DFT results

According to rev-vdW-DF2, subsurface interstitial C under the Ni-terminated δ-Ni2Si(100) surface (with b < a < c, C loading of 1.9 atoms/nm², energetically preferred site 2.15 to 4.3 Å deep) has a vibrational frequency of C in the fixed host (lowest of three modes) of 479 cm⁻¹, a vibrational frequency of C in the fixed host (middle of three modes) of 644 cm⁻¹ and a vibrational frequency of C in the fixed host (highest of three modes) of 778 cm⁻¹.
According to rev-vdW-DF2, carbon interstitial in the subsurface region of Mo(111) (energetically most favourable site 2.15–4.3 Å into the slab, at 1.9 C atoms per square nanometre) has a vibrational frequency of C in the fixed host (lowest of three modes) of 510 cm⁻¹, a vibrational frequency of C in the fixed host (middle of three modes) of 514 cm⁻¹ and a vibrational frequency of C in the fixed host (highest of three modes) of 880 cm⁻¹.
According to rev-vdW-DF2, atomic C on the Si-terminated MnP-type RhSi(011) surface (with b < a < c, C loading of 1.3 atoms/nm², in its most stable site) has a vibrational frequency of C in the fixed host (lowest of three modes) of 292 cm⁻¹, a vibrational frequency of C in the fixed host (middle of three modes) of 480 cm⁻¹ and a vibrational frequency of C in the fixed host (highest of three modes) of 774 cm⁻¹.
At the r2SCAN level, an extra C atom in amorphous Ti42C17N41 (in one cell, at the highest saddle of the easiest endless path, with nearby atoms C 1.36, Ti 2.00, Ti 2.01, Ti 2.22 Å away) (remark: a learned potential made the glass; no mode is imaginary here, as the unstable one also moves the host) shows a vibrational frequency of C in the fixed host (lowest of three modes) of 131 cm⁻¹, a vibrational frequency of C in the fixed host (middle of three modes) of 576 cm⁻¹ and a vibrational frequency of C in the fixed host (highest of three modes) of 1054 cm⁻¹.